Relaxed structures from a DFT study of the Ga vacancy at the perfect basal screw dislocation in GaN (P63mc)

They can include metastable forms and reference structures, such as a clean host or a free molecule. Learned potentials proposed many of the starting structures, and made any amorphous part.

The defect in the dipole's cell (Ga287N288, charge +3), relaxed in r2SCAN:
575
Lattice="16.6421 -15.5336 1.5917 16.5744 15.5336 -1.592 0 0 12.7345" pbc="T T T"
N 23.267 7.448 -0.739
Ga 10.377 8.059 -0.583
N 21.412 4.9 -0.464
Ga 21.429 8.116 -0.548
N 21.44 10.052 -0.507
Ga 12.217 5.49 -0.41
Ga 17.715 5.526 -0.353
N 12.218 7.438 -0.449
N 17.742 7.465 -0.424
Ga 15.896 8.095 -0.394
N 15.913 10.04 -0.372
Ga 12.232 10.65 -0.43
Ga 17.747 10.689 -0.387
N 15.894 4.865 -0.33
N 17.752 12.633 -0.3
N 12.197 2.26 -0.199
N 17.676 2.273 -0.183
Ga 15.842 2.919 -0.173
Ga 15.919 13.265 -0.249
Ga 17.695 0.322 0.042
N 15.889 -0.324 0.098
Ga 12.226 0.315 0.158
N 3.869 2.281 0.226
Ga 29.782 2.919 0.236
N 17.756 -2.904 0.299
Ga 15.911 -2.275 0.275
N 12.238 -2.92 0.369
Ga 21.486 -2.28 0.4
N 10.421 -0.323 0.363
N 25.989 2.235 0.351
Ga 10.408 -2.263 0.517
N 10.398 -5.499 0.633
Ga 7.607 2.906 0.574
N 7.611 4.856 0.632
Ga 26.051 5.5 0.601
Ga 23.317 -4.842 0.731
N 23.32 -2.87 0.753
Ga 24.205 8.105 0.838
Ga 6.703 -4.835 0.916
Ga 24.197 2.891 0.87
N 24.205 4.835 0.871
N 27.036 -5.527 1.017
N 6.693 -2.889 0.955
Ga 9.441 5.482 0.985
N 9.433 7.436 0.99
Ga 20.47 5.549 1.136
N 20.499 7.479 1.055
Ga 20.507 10.695 1.106
Ga 4.859 -2.261 1.179
Ga 27.066 -2.297 1.21
N 9.39 2.248 1.242
N 13.142 4.855 1.202
N 18.651 4.881 1.235
N 14.983 7.451 1.198
Ga 13.14 8.077 1.151
Ga 18.654 8.114 1.163
N 13.154 10.025 1.164
N 18.67 10.054 1.194
Ga 14.989 10.673 1.224
N 28.891 -2.934 1.285
Ga 6.644 0.359 1.327
N 20.439 2.295 1.266
Ga 14.97 5.504 1.254
N 14.996 12.622 1.326
Ga 18.668 13.275 1.301
N 4.842 -0.314 1.407
N 27.118 -0.347 1.45
N 14.947 2.267 1.432
Ga 13.113 2.909 1.386
Ga 18.595 2.938 1.367
N 32.573 -0.321 1.526
Ga 1.179 0.334 1.518
Ga 28.914 0.308 1.525
N 18.651 -0.317 1.639
Ga 20.432 0.356 1.555
Ga 14.966 0.317 1.673
N 15.026 -13.26 1.756
Ga 18.693 -12.604 1.773
N 13.154 -0.327 1.765
N 28.824 2.264 1.802
N 18.699 -10.653 1.925
Ga 15.023 -10.025 1.93
N 14.996 -2.914 1.882
Ga 13.158 -2.274 1.935
Ga 18.684 -2.276 1.876
Ga 9.44 0.321 1.948
Ga 4.798 2.934 1.857
Ga 26.997 2.896 1.943
N 13.179 -10.673 1.988
Ga 20.536 -10.013 2.014
N 15.003 -8.079 1.991
Ga 18.694 -7.435 2.013
N 18.698 -5.481 1.991
Ga 15 -4.861 1.979
N 20.537 -2.884 1.996
N 6.591 2.249 2.042
N 20.534 -8.061 2.109
Ga 13.166 -7.445 2.052
N 13.163 -5.501 2.059
Ga 20.536 -4.851 2.074
N 26.985 4.84 2.149
N 9.46 -8.093 2.209
Ga 9.472 -4.845 2.238
N 9.461 -2.902 2.15
Ga 6.661 5.49 2.214
Ga 24.24 -7.451 2.341
N 24.254 -5.486 2.338
Ga 24.308 -2.298 2.408
N 24.52 -0.42 2.364
N 23.269 7.452 2.445
N 7.634 -5.488 2.483
Ga 7.641 -2.246 2.537
N 23.154 2.325 2.472
Ga 23.262 5.516 2.481
Ga 26.108 -4.895 2.6
N 10.386 4.848 2.613
Ga 10.377 8.058 2.597
Ga 21.431 8.115 2.633
N 26.122 -2.958 2.747
N 21.416 4.909 2.715
N 12.218 7.439 2.735
N 21.441 10.054 2.678
N 3.928 -2.894 2.771
N 7.689 -0.308 2.76
Ga 23.042 0.455 2.806
Ga 10.368 2.904 2.833
Ga 21.336 2.988 2.813
Ga 12.217 5.49 2.774
Ga 17.72 5.523 2.826
N 17.741 7.464 2.761
Ga 15.897 8.096 2.791
N 15.908 10.043 2.812
Ga 12.229 10.653 2.751
Ga 17.743 10.691 2.798
Ga 29.807 -2.282 2.904
N 15.898 4.864 2.854
N 17.742 12.637 2.886
Ga 15.906 13.267 2.936
N 12.195 2.26 2.987
N 17.707 2.275 2.981
Ga 15.865 2.917 3.002
N 2.089 -0.312 3.087
N 29.823 -0.331 3.102
Ga 3.911 0.348 3.052
Ga 26.13 0.269 3.073
Ga 31.645 0.322 3.128
N 21.382 -0.299 3.213
Ga 17.711 0.325 3.211
N 17.776 -13.254 3.344
N 15.902 -0.323 3.273
Ga 12.226 0.316 3.344
Ga 15.953 -12.612 3.359
N 3.867 2.283 3.412
Ga 29.779 2.915 3.393
N 15.94 -10.664 3.509
Ga 17.779 -10.019 3.521
N 17.76 -2.904 3.475
Ga 15.915 -2.274 3.455
N 10.421 -0.322 3.549
N 26.027 2.239 3.535
N 21.462 -10.649 3.608
Ga 12.256 -10.031 3.599
N 12.233 -8.087 3.65
N 17.769 -8.07 3.597
Ga 15.929 -7.441 3.582
N 15.927 -5.493 3.573
Ga 17.763 -4.857 3.569
N 12.239 -2.919 3.554
Ga 21.48 -2.279 3.591
Ga 21.465 -7.439 3.716
N 21.474 -5.479 3.689
Ga 12.24 -4.861 3.656
Ga 10.409 -2.262 3.701
Ga 10.401 -7.438 3.786
N 10.399 -5.496 3.816
Ga 7.606 2.908 3.758
N 7.609 4.86 3.817
Ga 26.064 5.512 3.77
N 23.301 -8.086 3.906
Ga 23.313 -4.853 3.908
Ga 24.241 2.922 3.92
N 23.308 -2.884 3.969
Ga 24.208 8.111 4.014
Ga 6.702 -4.831 4.1
N 6.693 -2.885 4.139
N 24.216 4.852 4.053
N 27.035 -5.528 4.199
Ga 9.442 5.479 4.168
N 9.436 7.434 4.173
N 20.501 7.48 4.24
Ga 20.474 5.551 4.307
Ga 13.14 8.079 4.334
Ga 18.655 8.113 4.345
N 13.149 10.031 4.349
Ga 20.508 10.694 4.288
Ga 4.86 -2.259 4.362
Ga 27.052 -2.302 4.381
N 9.389 2.25 4.426
N 13.145 4.854 4.385
N 18.656 4.881 4.418
Ga 14.973 5.503 4.436
N 14.982 7.451 4.382
N 18.67 10.053 4.376
Ga 14.985 10.676 4.408
N 28.881 -2.929 4.47
Ga 6.646 0.36 4.51
N 20.453 2.298 4.457
Ga 18.608 2.938 4.542
N 14.98 12.627 4.514
Ga 18.669 13.276 4.482
N 4.844 -0.313 4.591
N 27.094 -0.347 4.641
N 14.96 2.266 4.609
Ga 13.121 2.907 4.567
N 32.541 -0.317 4.711
Ga 1.159 0.333 4.703
Ga 28.9 0.305 4.702
N 18.635 -0.321 4.82
Ga 20.409 0.356 4.757
N 15.025 -13.262 4.931
N 13.163 -0.325 4.947
Ga 14.979 0.316 4.853
Ga 18.689 -12.606 4.96
N 28.86 2.258 4.976
Ga 4.798 2.934 5.042
N 18.696 -10.656 5.11
Ga 15.022 -10.027 5.111
N 15 -2.912 5.064
Ga 13.161 -2.272 5.118
Ga 18.674 -2.277 5.058
Ga 9.439 0.322 5.133
Ga 27.066 2.91 5.067
N 13.18 -10.674 5.167
Ga 20.533 -10.018 5.197
N 15.005 -8.08 5.174
Ga 13.169 -7.444 5.232
Ga 18.689 -7.438 5.196
N 13.165 -5.5 5.242
N 18.691 -5.484 5.174
Ga 15.003 -4.86 5.162
N 20.524 -2.893 5.176
N 6.591 2.25 5.226
N 20.529 -8.067 5.29
Ga 20.526 -4.858 5.253
N 9.461 -2.9 5.334
N 26.995 4.85 5.324
N 9.464 -8.084 5.392
Ga 9.473 -4.842 5.42
Ga 6.662 5.492 5.4
Ga 24.242 -7.467 5.517
N 24.256 -5.504 5.514
Ga 24.305 -2.322 5.603
N 23.18 2.319 5.641
Ga 23.256 5.54 5.641
N 23.272 7.461 5.627
N 7.635 -5.484 5.667
Ga 7.641 -2.246 5.722
Ga 26.108 -4.905 5.779
N 10.386 4.851 5.798
Ga 10.377 8.054 5.779
Ga 21.429 8.116 5.816
N 26.118 -2.966 5.933
N 24.502 -0.48 5.892
N 7.689 -0.307 5.944
N 21.426 4.913 5.897
N 12.217 7.439 5.917
N 17.744 7.461 5.946
N 21.44 10.053 5.862
Ga 12.226 10.659 5.937
N 3.928 -2.894 5.954
Ga 10.37 2.905 6.015
Ga 21.361 2.998 5.991
N 15.903 4.862 6.038
Ga 12.218 5.489 5.956
Ga 17.725 5.519 6.008
Ga 15.899 8.094 5.973
N 15.912 10.041 5.992
Ga 17.747 10.689 5.98
Ga 29.787 -2.282 6.092
Ga 23.025 0.46 6.058
N 17.746 12.635 6.067
Ga 15.913 13.266 6.114
Ga 3.91 0.349 6.231
N 12.198 2.26 6.167
N 17.714 2.268 6.156
Ga 15.867 2.914 6.182
N 2.088 -0.311 6.263
N 29.768 -0.326 6.311
Ga 26.152 0.28 6.262
Ga 31.617 0.32 6.321
N 21.361 -0.306 6.386
Ga 17.722 0.315 6.404
N 17.764 -13.255 6.53
Ga 15.937 -12.617 6.544
N 15.907 -0.322 6.46
Ga 12.228 0.315 6.525
Ga 15.915 -2.274 6.64
N 3.865 2.283 6.594
Ga 29.761 2.909 6.593
N 15.934 -10.668 6.694
Ga 17.774 -10.022 6.706
N 12.24 -2.917 6.737
N 17.759 -2.902 6.662
N 10.423 -0.322 6.731
N 26.143 2.242 6.676
N 21.462 -10.647 6.793
Ga 12.269 -10.026 6.778
N 12.238 -8.084 6.833
N 17.767 -8.072 6.782
Ga 15.927 -7.442 6.766
N 15.927 -5.493 6.758
Ga 12.243 -4.859 6.839
Ga 17.763 -4.856 6.756
Ga 21.448 -2.28 6.77
Ga 24.473 3.048 6.779
Ga 21.452 -7.455 6.9
N 21.45 -5.496 6.872
Ga 10.409 -2.263 6.884
Ga 7.607 2.909 6.94
Ga 10.407 -7.43 6.964
N 10.401 -5.492 6.999
N 7.61 4.861 7
Ga 26.105 5.54 6.952
N 23.3 -8.077 7.093
Ga 23.284 -4.927 7.067
N 23.272 -2.943 7.129
N 24.234 4.854 7.217
Ga 24.205 8.1 7.206
Ga 6.703 -4.834 7.285
N 6.693 -2.888 7.324
N 27.032 -5.524 7.386
Ga 9.441 5.483 7.353
N 9.432 7.443 7.358
N 20.505 7.468 7.427
Ga 4.86 -2.26 7.546
Ga 20.481 5.543 7.485
Ga 13.141 8.078 7.515
Ga 18.657 8.11 7.53
N 13.154 10.029 7.526
Ga 20.51 10.692 7.473
Ga 27.021 -2.296 7.569
N 9.39 2.25 7.608
N 20.488 2.273 7.648
N 13.145 4.854 7.568
N 18.667 4.867 7.605
Ga 14.973 5.502 7.618
N 14.983 7.45 7.563
N 18.673 10.049 7.56
Ga 14.992 10.672 7.589
N 28.852 -2.914 7.664
Ga 6.645 0.36 7.692
Ga 13.12 2.908 7.748
Ga 18.588 2.921 7.717
N 14.995 12.622 7.691
Ga 18.671 13.275 7.665
N 4.843 -0.313 7.772
N 14.958 2.266 7.788
N 26.967 -0.327 7.931
N 32.555 -0.319 7.879
Ga 1.167 0.334 7.878
Ga 28.865 0.308 7.93
N 18.655 -0.313 8.012
Ga 14.975 0.316 8.035
Ga 20.484 0.3 8.012
N 15.008 -13.264 8.126
Ga 18.686 -12.607 8.141
N 13.161 -0.325 8.13
N 14.999 -2.912 8.248
Ga 18.675 -2.271 8.247
N 28.813 2.258 8.192
Ga 4.798 2.934 8.225
N 18.694 -10.657 8.293
Ga 15.019 -10.03 8.296
Ga 15.002 -4.86 8.346
Ga 13.161 -2.272 8.302
Ga 9.44 0.321 8.315
Ga 27.01 2.921 8.313
N 13.173 -10.68 8.356
Ga 20.531 -10.021 8.384
N 15.003 -8.082 8.358
Ga 13.168 -7.442 8.418
Ga 18.688 -7.437 8.381
N 13.164 -5.5 8.427
N 18.692 -5.483 8.36
Ga 20.527 -4.851 8.448
N 20.524 -2.889 8.364
N 23.703 1.293 8.432
N 6.592 2.25 8.408
N 20.526 -8.071 8.479
N 9.46 -2.903 8.517
N 26.987 4.846 8.52
N 9.47 -8.075 8.576
Ga 9.472 -4.846 8.605
Ga 6.661 5.492 8.584
Ga 24.238 -7.459 8.71
N 24.245 -5.468 8.714
Ga 24.231 -2.694 8.754
N 23.273 7.409 8.811
N 7.633 -5.494 8.854
Ga 7.641 -2.246 8.905
Ga 23.278 5.471 8.85
Ga 26.122 -4.932 8.975
N 10.386 4.851 8.979
Ga 10.378 8.057 8.97
Ga 21.437 8.105 9
N 21.444 10.043 9.044
N 3.93 -2.897 9.138
N 26.081 -2.93 9.121
N 7.688 -0.307 9.126
N 22.85 1.52 9.126
N 21.432 4.858 9.094
Ga 12.218 5.49 9.139
N 12.219 7.441 9.1
N 17.743 7.459 9.126
Ga 12.241 10.647 9.122
Ga 10.37 2.905 9.198
N 15.899 4.862 9.219
Ga 17.721 5.518 9.19
Ga 15.898 8.093 9.155
N 15.913 10.038 9.176
Ga 17.748 10.688 9.162
N 17.751 12.633 9.249
Ga 29.809 -2.282 9.272
N 12.197 2.26 9.35
N 17.706 2.274 9.345
Ga 21.04 3.018 9.274
Ga 15.918 13.266 9.298
N 2.091 -0.312 9.443
Ga 3.912 0.348 9.414
Ga 15.858 2.915 9.365
N 29.826 -0.329 9.467
Ga 31.653 0.323 9.489
N 15.899 -0.322 9.642
N 21.388 -0.304 9.619
Ga 17.711 0.317 9.582
Ga 26.27 0.335 9.649
N 17.766 -13.255 9.712
Ga 15.941 -12.614 9.726
Ga 12.227 0.315 9.708
N 17.757 -2.904 9.846
Ga 15.913 -2.274 9.825
N 3.867 2.282 9.777
Ga 29.772 2.919 9.777
N 15.935 -10.666 9.877
Ga 17.775 -10.021 9.89
Ga 15.927 -7.442 9.95
N 15.926 -5.493 9.942
Ga 17.761 -4.856 9.94
N 12.239 -2.918 9.92
N 10.422 -0.323 9.914
N 25.983 2.241 9.924
N 21.462 -10.647 9.978
Ga 12.27 -10.028 9.968
N 12.235 -8.087 10.018
N 17.767 -8.071 9.967
Ga 12.242 -4.86 10.023
Ga 21.462 -2.22 9.956
Ga 21.453 -7.451 10.086
N 21.455 -5.493 10.061
Ga 10.408 -2.264 10.068
Ga 7.607 2.908 10.124
Ga 26.08 5.511 10.141
Ga 10.406 -7.431 10.159
N 10.4 -5.494 10.185
N 7.61 4.86 10.183
N 23.3 -8.078 10.277
Ga 23.28 -4.909 10.319
N 23.272 -2.914 10.34
N 24.214 4.822 10.428
Ga 24.203 8.095 10.386
Ga 6.704 -4.833 10.468
N 6.693 -2.888 10.507
Ga 9.442 5.48 10.537
N 9.436 7.435 10.542
N 27.038 -5.52 10.571
N 20.502 7.473 10.604
Ga 4.86 -2.26 10.729
Ga 24.384 2.966 10.704
Ga 20.469 5.557 10.706
N 14.984 7.449 10.747
Ga 13.142 8.075 10.702
Ga 18.653 8.111 10.711
N 13.158 10.023 10.715
N 18.672 10.05 10.743
Ga 20.51 10.692 10.654
N 28.894 -2.938 10.836
Ga 27.08 -2.301 10.785
N 9.39 2.25 10.791
N 13.143 4.855 10.751
N 18.65 4.878 10.786
Ga 14.971 5.502 10.802
Ga 14.994 10.67 10.774
Ga 18.672 13.274 10.849
Ga 6.646 0.36 10.875
N 20.374 2.284 10.879
Ga 13.117 2.908 10.932
Ga 18.534 2.937 10.95
N 15.005 12.618 10.876
N 4.843 -0.314 10.955
N 14.955 2.267 10.975
N 27.21 -0.364 11.09
N 32.565 -0.318 11.063
Ga 1.175 0.334 11.063
Ga 20.403 0.316 11.106
Ga 28.987 0.309 11.111
N 18.611 -0.321 11.211
Ga 14.973 0.317 11.22
N 15.016 -13.261 11.306
Ga 18.689 -12.605 11.324
N 13.158 -0.326 11.314
N 14.998 -2.913 11.433
Ga 18.673 -2.277 11.433
N 28.845 2.261 11.366
Ga 4.799 2.934 11.408
N 13.177 -10.674 11.54
N 18.696 -10.655 11.476
Ga 15.023 -10.026 11.481
N 15.003 -8.08 11.542
N 18.692 -5.482 11.544
Ga 15.002 -4.861 11.531
N 20.525 -2.885 11.55
Ga 13.16 -2.273 11.486
Ga 9.439 0.321 11.498
Ga 20.534 -10.017 11.569
Ga 13.167 -7.444 11.603
Ga 18.691 -7.435 11.565
N 13.164 -5.501 11.611
Ga 20.525 -4.845 11.631
N 24.594 -0.406 11.641
N 6.592 2.249 11.591
Ga 27.053 2.903 11.557
N 20.53 -8.066 11.666
N 9.46 -2.904 11.701
N 26.986 4.839 11.704
N 9.462 -8.094 11.76
Ga 9.471 -4.846 11.79
Ga 6.662 5.491 11.768
Ga 24.242 -7.463 11.9
N 24.257 -5.499 11.899
Ga 24.324 -2.29 11.931
N 7.632 -5.498 12.032
N 23.163 2.307 12.037
Ga 7.641 -2.246 12.089
Ga 23.248 5.521 12.06
Ga 26.108 -4.897 12.159
Ga 23.058 0.401 12.151
N 10.385 4.849 12.164
N 26.124 -2.957 12.301
N 3.931 -2.898 12.32
N 7.688 -0.308 12.31
Ga 10.369 2.904 12.382
Ga 21.33 2.98 12.384
Ga 29.819 -2.287 12.462
N 2.093 -0.312 12.629
Ga 3.914 0.348 12.599
N 29.864 -0.337 12.674
Ga 26.105 0.253 12.667
Ga 31.674 0.323 12.687
N 21.425 -0.298 12.756
N 17.771 -13.254 12.895
Ga 15.947 -12.612 12.909
N 15.938 -10.665 13.06
Ga 17.777 -10.019 13.073
Ga 15.928 -7.441 13.134
N 15.926 -5.493 13.126
Ga 17.762 -4.857 13.125
N 21.463 -10.649 13.16
Ga 12.265 -10.028 13.154
N 12.232 -8.087 13.201
N 17.768 -8.069 13.15
N 21.478 -5.473 13.239
Ga 12.24 -4.862 13.207
Ga 10.4 -7.44 13.344
Ga 21.467 -7.434 13.269
N 23.301 -8.086 13.462
